Computed values

Formula  Case  Functional  Remark  Electronic density of states D(E$_F$) in cation layer 1 [per eV per cation]  Electronic density of states D(E$_F$) in cation layer 2 [per eV per cation]  Electronic density of states D(E$_F$) in cation layer 3 [per eV per cation]  Electronic density of states D(E$_F$) in cation layer 4 [per eV per cation]  Electronic density of states D(E$_F$) in cation layer 5 [per eV per cation]  Electronic density of states D(E$_F$) in cation layer 6 [per eV per cation]
wurtzite Zn$_{0.67}$Mg$_{0.33}$O(0001) film sandwiched between Hf-terminated HfN(111) electrodes under short-circuit conditions  8 cation monolayers, zigzag cation ordering, rock-salt HfN electrodes strained to the film's in-plane lattice, single-domain, planes counted in the direction of P  r2SCAN+rVV10  not checked against measurements; an interface reacted  0.078  0.0069  0.0045  0.0079  0.0099  0.011
zero-bias MIM junction of FE Hf$_{0.5}$Zr$_{0.5}$O$_2$(001) (Pca2_1) with W(110) on both sides  film of 8 cation layers, cation-ordered alloy, lattice-matched bcc W, sharp interfaces and a single domain, cubic fluorite as the P = 0 reference, upward polarization, one extra O atom between bottom-counted cation planes 6 and 7, areal density (1/79) Å⁻², no net charge in the cell, plane numbering starting at the interface P points away from  r2SCAN+rVV10  not checked against measurements; the added atom left the layer that it was put in  0.098  0.0046  0.00024  1.8e-05  4.6e-05  0.00057
capacitor stack at 0 V (film: wurtzite ZnO (0001), both electrodes: Ti (0001))  8 cation planes thick, hcp Ti strained to fit the film, single domain, planes counted from the interface that the polarization points away from  r2SCAN+rVV10  not checked against measurements; an electrode reconstructed; an interface reacted  0.17  0.014  0.0053  0.0038  0.0036  0.011
a shorted capacitor of wurtzite Al0.67Sc0.33N (0001) between W(110) electrodes  8 cation planes thick, ordered alloy with zigzag chains of the rarer cation, bcc W strained to fit the film, abrupt single-domain model, with 1/3 N removed for each outermost cation at its top interface, polarized toward the top interface, planes counted from the interface that the polarization points away from  r2SCAN+rVV10  not checked against measurements  0.051  0.0049  0.00069  0.00016  0.00045  0.0038
zero-bias MIM junction of FE Hf$_{0.5}$Zr$_{0.5}$O$_2$(001) (Pca2_1) with Mo(110) on both sides  8 cation planes thick, ordered alloy, bcc Mo strained to fit the film, abrupt single-domain model, polarization counted from cubic fluorite, with Nb in place of the metal of the electrode's first plane at its top interface, polarized toward the top interface, planes counted from the interface that the polarization points away from  r2SCAN+rVV10  not checked against measurements  0.089  0.0054  0.00029  3.1e-05  0.00010  0.0012